Computed values

BaBi$_{2}$Ca$_{4}$O$_{2}$ [No. 25] by MACE-MPA-0 (machine-learned potential) => shear modulus (Hill average) 21.78 GPa, Young's modulus (Hill average) 55.83 GPa, highest zone-centre vibration of the computed cell 390.8 cm⁻¹, Poisson's ratio (Hill average) 0.281, longitudinal speed of sound in a polycrystal 3.776 km/s, transverse speed of sound in a polycrystal 2.083 km/s
CdNa$_{2}$SSe$_{3}$Sn [No. 1] by DSH => calculated band gap 3.23 eV
ordered Zr$_{2}$Sn$_{0.5}$Ge$_{0.5}$ [No. 74] by hybrid DFT (HSE06) => density of states within about 0.4 eV of the Fermi level 0.613 states/eV per atom
CdHgZn2Se4 [I-4] by DFT (PBEsol) => calculated band gap 0.37 eV
Nb$_{3}$Te$_{2}$ [No. 139], (001) plane strained biaxially by -2% by rVV10 (remark: without LO-TO splitting) => top optical phonon 254 cm-1
Ti2PtNiGe2 [R3m] by DFT-LDA => energy of formation -0.82 eV/atom
cubic AsB, [001] axis strained by +2%, remaining dimensions unchanged by DFT (r2SCAN) => mean distance to the nearest neighbour 2.087 Å, shortest distance from B to its first shell of neighbours 2.087 Å, longest distance from B to its first shell of neighbours 2.087 Å
Sc2TaNbO8 [P2] by r²SCAN+D3(BJ) => mean electron mass 2.11 m_e
AgTe$_{2}$Y [No. 160] by B3LYP => calculated smallest direct gap 1.857 eV
BiCaClO$_{2}$ [No. 11] by r²SCAN+D3(BJ) => energy of formation -2.28 eV/atom
Ga2PAs [P3m1], +1.12% shear strain between [11-20] and [1-100] by hybrid DFT (HSE06) => mean distance to the nearest neighbour 2.396 Å, shortest distance from P to its first shell of neighbours 2.376 Å, longest distance from P to its first shell of neighbours 2.401 Å
AuNiRhTa [No. 119] by r²SCAN+rVV10 => density of states within about 0.2 eV of the Fermi level 0.373 states/eV per atom, mean Fermi velocity 5.248 10⁵ m/s
Ba$_{5}$Bi$_{2}$OS [No. 123] by DFT (PBEsol) => volume 36.0 Å³/atom
BaCa$_{2}$O$_{6}$Se [No. 148], (0001) plane strained biaxially by +2% by DFT (r2SCAN) => volume 14.7 Å³/atom
Al$_{2}$AsIn$_{2}$N$_{3}$ [No. 35], under 4.5 GPa by HSE12 => calculated smallest direct gap 0.261 eV
CaPbSr$_{2}$Te$_{4}$ [No. 10], uniaxial [001] strain of +1% by BEEF-vdW (remark: without LO-TO splitting) => top optical phonon 164 cm-1